Calculated properties

According to HSE06 on r²SCAN geometries, an In atom (bonded to 5 O and 1 H; to 6 O without the defect; 2.23 Å from the defect) at an O vacancy holding one H (charge +1; as H on metal; the missing O was bonded to 3 In and 1 Ga; nearest metals In at 2.1 Å, In at 2.3 Å, In at 2.3 Å, Ga at 2.4 Å and Ga at 3.7 Å) in amorphous In-Ga-Zn oxide (In:Ga:Zn = 3:2:1) (remark: such values missed their lab check, which had only other elements; a learned potential made the glass; the sign means little, as η is near 1) has a C_Q (e²qQ/h) of ¹¹⁵In of 302 MHz.